DFT results

GGA-PBEsol predicts that ScCr2AlO6 [R3] (+0.8% uniaxial strain along [0001]) has a lattice constant a of 4.989 Å, a lattice constant c of 13.65 Å, a density of 4.603 g/cm³, a mean distance to the nearest neighbour of 1.937 Å, a shortest distance from Sc to its first shell of neighbours of 2.026 Å and a longest distance from Sc to its first shell of neighbours of 2.191 Å.